{"formula": "TiW", "sg": "Cmmm, orthorhombic", "xc": "PBE", "atomic volume [Å³/atom]": 16.2}